First-principles data

Crystal, Space group, Case, Theory, Remark, Conduction band minimum below the vacuum level [eV], experiment
Zn3S2Se(11-20) surface, P3m1, film 5.8 angstroms in thickness, PBEsol, -, 3.7, -
chalcopyrite CdSiP2(110) surface, -, film 6.0 angstroms in thickness, r2SCAN+D4, -, 4.7, -
TiSn4Se10, C2/m, "free-standing 2D crystal, 1 monolayer", r2SCAN, -, 5.7, -
CdTe(001) surface, Pnma, film 7.7 angstroms in thickness, r2SCAN, "doubtful: the cells may differ in a second way, such as a distortion that only some of them made, so their differences needn't come from the stated change", 3.9, CdTe (F-43m): electron affinity = 4.4 eV (approximate value)
Ag2SnS2Te, Cmc21, "(100) surface, 18.4 Å film", HISS, -, 4.1, -
ordered Ga0.6Al0.4P(100) surface, Imm2, film 5.8 angstroms in thickness, LDA, -, 5.3, -
SrB2C2, I4/mcm, "(101) surface, 8.9 Å film", LAK, -, 3.0, -
LaNbO4(110) surface, Cmc2_1, film 7.6 angstroms in thickness, HSEsol, -, 1.8, -
Na2BaSiSe4(100) surface, I-42m, film 7.4 angstroms in thickness, PBEsol, -, 3.5, -
CaAgSb(010) surface, Pnma, film 4.6 angstroms in thickness, LDA, -, 3.7, -
In2Sb4Se4Te5, Cm, "free-standing 2D crystal, 1 monolayer", r2SCAN+D3(BJ)-ATM, -, 4.7, -
InSbSe3, -, sheet, LDA, doubtful, 4.8, -
Rb2PoBr6(111) surface, Fm-3m, film 18.7 angstroms in thickness, HSE06, -, 3.6, -
PbO, Pnma, "free-standing 2D crystal, layer count 4", BEEF-vdW, -, 2.8, -
InAlPSb, P3m1, "(11-20) surface, 8.5 Å film", WC, -, 3.9, -
YHOSe, P21/m, "(100) surface, 15.4 Å film", PBEsol, -, 3.1, -